DFT results

r2SCAN gives a Cu_Ir center in CoIr2PdSi8 [No. 65] (1 in every 4 substituted) a density of states within about 0.4 eV of the Fermi level of 0.207 states/eV per atom.
r2SCAN gives an Ag_Cu center (site 1 of 3) in AlCu [No. 2] (dopant: Ag, 20%) a density of states within about 0.4 eV of the Fermi level of 0.202 states/eV per atom.
PBE predicts that Ba3O9SnTiZr [No. 38] (remark: doubtful: the cell and its end members may not have kept one structure) has an energy of mixing from Ba3Ti2SnO9 and Ba3Zr2SnO9 in the Cmmm structure of 2.316 meV/atom.
LDA gives a Bi_S center (site 5 of 6) in Mo4S6SeTe [No. 6] (1 in every 12 substituted) (remark: doubtful: it includes the strain energy of another functional's geometry) a substitution energy of 2.58 eV.
PET-OMat-S (machine-learned potential) gives a neutral Si vacancy (site 5 of 5) in SiGe [Cm] (30-atom cell, Ge-rich) a formation energy of 3.09 eV.
LDA predicts that a neutral C vacancy (4-fold site) in Al6C3N2 [R-3m] (33-atom cell) (remark: doubtful) has a net spin moment of the cell of 0.000 μB.
r2SCAN predicts that AlBNP [No. 156] has a calculated band gap of 1.63 eV.
PET-OMAD-S (machine-learned potential) gives AlAsGaSb [No. 6] a bulk modulus of 56 GPa.
HSE06@PBE predicts that a V_Zr^{0} center (4-fold site) in ordered Hf0.25Zr0.75O2 [No. 111] (24-atom simulation cell) has a calculated widest gap near the Fermi level of 3.212 eV, a calculated gap between filled and empty levels of 1.548 eV, a net spin moment of the cell of 4 μB and a largest spin moment on one atom of 0.409 μB.
LDA predicts that a neutral Sr vacancy in SrMg2 [P63/mmc] (36-atom cell) has a density of states within about 0.4 eV of the Fermi level of 0.715 states/eV per atom.
PBEsol gives a K_Ca center (site 2 of 2) in BaCa2Sn2Sr [No. 31] (1 in every 8 substituted) a substitution energy of 1.51 eV.
PW91 predicts that the (001) facet of SSe [No. 123] (slab thickness = 16.5 Å) has a density of states within about 0.2 eV of the Fermi level of 0.451 states/eV per atom.
PBE predicts that a (001) thin film of CTi (approximately 11 Å thick, with V on the outermost Ti sites) has a density of states within about 0.2 eV of the Fermi level of 0.300 states/eV per atom.
PBE predicts that CGe3Si4 [No. 215] has a volume of 18.4 Å³/atom.
r2SCAN gives the (100) facet of Nb3V [No. 51] (slab thickness = 6.4 Å) a density of states within about 0.2 eV of the Fermi level of 1.599 states/eV per atom.
PBEsol0 gives Co substituting for Ga in Ag2GaAlS4 [I-4] (1 in 5) (remark: doubtful) a calculated widest gap near the Fermi level of 1.598 eV.
PBEsol gives Al2As2In2PSb [No. 65] (remark: doubtful: the cell and its end members may not have kept one structure) an energy of mixing from In4PAs2Sb and Al4PAs2Sb in the Cmmm structure of 62.22 meV/atom.
PBE predicts that C4Hf3Nb [No. 166] has a formation energy of -0.90 eV/atom.
PET-OMat-S (machine-learned potential) gives FeTeS [Pmn21] a bulk modulus of 109 GPa.
PBEsol gives CuO [P42/mmc] a density of states within about 0.4 eV of the Fermi level of 0.572 states/eV per atom.
revPBE gives the (100) facet of NbPS4 [No. 82] (slab thickness = 11.3 Å) (remark: doubtful: it includes the strain energy of another functional's geometry) a surface energy of -0.30 J/m2.
PBEsol predicts that the (0001) facet of O3Sc2 [No. 167] (slab thickness = 4.7 Å) has a mean distance to the nearest neighbour of 1.942 Å, a distance between the film's outermost nuclei of 3.389 Å and a shortest distance between two atoms of 1.905 Å.
MACE-MPA-0 (machine-learned potential) predicts that the (110) surface of Ru2PtNi [P4mm] (3.8 Å film) has a surface energy of 2.35 J/m2.
SevenNet-0 (machine-learned potential) predicts that CN5Ti6 [No. 12] has a formation energy of -1.67 eV/atom.